{"formula": "Ru", "sg": "P63/mmc", "case": "in shear on (11-22) along [-1-123], other stresses relaxed", "xc": "RPBE", "remark": "the same calculation in r2SCAN missed its lab check; in r2SCAN an instability sets in before the peak", "ideal shear strength (first maximum of the true stress) [GPa]": 22.1}
{"formula": "GaSb", "sg": "F-43m", "case": "in shear on (110) along [1-10], other stresses relaxed", "xc": "RPBE", "remark": "the same calculation in r2SCAN missed its lab check", "ideal shear strength (first maximum of the true stress) [GPa]": 3.79}